## In5P2As2Sb [Cm, #8], (010) surface, 8.6 Å film
hybrid DFT (HSE06) results
valence band maximum below the vacuum level: 5.3 eV